Computed values

1. VIr2Pd in Ama2: r2SCAN enthalpy of formation -0.4 eV per atom
2. MgGa8Al2 in P-1: r2SCAN enthalpy of formation 0.1 eV per atom
3. Si2PoSe3 in Cm: r2SCAN+rVV10 electron effective mass me* at 24° from the (001) normal 0.38 m_e, electron effective mass me* at 4° to [10−1] 0.61 m_e, electron effective mass along [010] 1.1 m_e
4. Pa2ClF8 in C2/m: r2SCAN enthalpy of formation -3.8 eV per atom
5. MgScInTe3 in Cmcm: r2SCAN+rVV10 electron density-of-states effective mass 2.4 m_e, effective density of states in the conduction band at 300 K 9.2e+19 cm^-3, energy distance from the lowest conduction band to the next 0.00 eV, effective mass of holes 0.55 m_e, density of states effective mass of holes 1.4 m_e, effective density of states for holes at T = 300 K 4e+19 cm^-3
6. LaFePdSb2 in P21/m: r2SCAN density of states at the Fermi level with spin-orbit coupling 0.39 per eV per atom
7. ScZnGa in P-6m2: r2SCAN (remark: metallic, and in good metals electrons carry most of the heat) B/G ratio 1.32, longitudinal speed of sound 5.63 km/s, transverse elastic wave velocity vt 3.45 km/s, average sound speed v_avg 3.81 km/s, θD 439 K, minimum lattice thermal conductivity κ_min 1.0 W/(m K)
8. C14 ScFe2 in P63/mmc: r2SCAN unscreened intraband plasma energy 2.87 eV, minimum Drude plasma frequency over polarization directions 2.72 eV, lowest volume plasmon energy Ep 9.03 eV, solar absorptance of an opaque sample 42 %, visible light transmission (VLT) through a 10 nm film 21 %, spectral extent of optical hyperbolicity 0.00 eV
9. Sc3In2 in R-3m: r2SCAN (remark: metallic, and in good metals electrons carry most of the heat) B/G ratio 1.71, longitudinal speed of sound 4.87 km/s, transverse elastic wave velocity vt 2.79 km/s, average sound speed v_avg 3.10 km/s, θD 325 K, minimum lattice thermal conductivity κ_min 0.72 W/(m K)
10. SrRhF5 in C2/c: HSE06 calculated energy band gap 3.0 eV
11. Y3HfAl8 in P3m1: r2SCAN Vzz(Hf) -2.43 ×10²¹ V/m², Hf quadrupolar asymmetry parameter ηQ 0.00, Hf quadrupolar coupling constant CQ (absolute value) 198 MHz, frequency of the uppermost Hf NQR line 42.5 MHz
12. KYI4 in C2/m: r2SCAN+rVV10 electron effective mass along [010] 0.35 m_e, effective mass mn* for electrons 2° away from the a axis 1.4 m_e, electron effective mass me* at 2° from the (001) normal 33 m_e
13. SnP4O11 in Cmce: r2SCAN shifted to the HSE06 gap long-wavelength index of refraction 1.60, high-frequency dielectric constant ε∞ 2.57, real refractive index (589 nm) 1.62, Δn(λ → ∞) 0.027, Δn at 589 nm 0.028, Abbe number (νd) 46
14. Na2CoPd2O6 in C2/m: HSE06 calculated energy band gap 2.2 eV
15. CsNaPo in P4/nmm: HSE06 calculated Eg^dir 2.21 eV, calculated band gap including spin-orbit coupling 1.38 eV, calculated direct gap Eg,dir with spin-orbit coupling included 1.49 eV
16. RbK3Au2Bi2 in Pm: r2SCAN+rVV10 mean Rb Bader volume 30.5 Å³, mean K Bader volume 24.4 Å³, mean Au Bader volume 37.5 Å³, mean Bi Bader volume 51.6 Å³
17. Y4CuS3 in Cmmm: r2SCAN imaginary dielectric function ε2 (interband only) at 3 eV 5.1, imaginary dielectric function ε2 (interband only) at 5 eV 4.6
18. Ca2MnO3(PO4) in Cm: r2SCAN+U shifted to the HSE06 gap long-wavelength index of refraction 1.83, high-frequency dielectric constant ε∞ 3.34, real refractive index (589 nm) 1.88, Δn(λ → ∞) 0.070, Δn at 589 nm 0.078, Abbe number (νd) 20
19. FrRb2As in Cmcm: r2SCAN+rVV10 R(450 nm) 25 %, R(550 nm) 23 %, R(633 nm) 28 %, R(650 nm) 28 %
20. Sc2Co5GaSi2 in P4/mbm: r2SCAN ρ × λ (worst axis) 75.8 ×10⁻¹⁶ Ω m²
21. Sr3Pd4Bi4 in Immm: r2SCAN+rVV10 electronic DOS at the Fermi energy 0.47 per eV per atom
22. BaCuIn2Sn in I4mm: r2SCAN mean Ba Bader volume 27.7 Å³, mean Cu Bader volume 19.6 Å³, mean In Bader volume 26.3 Å³, mean Sn Bader volume 32.7 Å³
23. Rb4RhGeCl12 in P4/mmm: r2SCAN+rVV10 shifted to the HSE06 gap long-wavelength index of refraction 1.91, high-frequency dielectric constant ε∞ 3.64, real refractive index (589 nm) 2.27, Δn(λ → ∞) 0.109, Δn at 589 nm 0.556, photon energy at which the direct absorption coefficient reaches 1 μm⁻¹ 2.12 eV
24. BaSr4InAl5 in P-6m2: r2SCAN elastic constant C11 63.6 GPa, elastic constant C12 17.8 GPa, elastic constant C13 20.9 GPa, elastic constant C33 61.1 GPa, elastic constant C44 17.9 GPa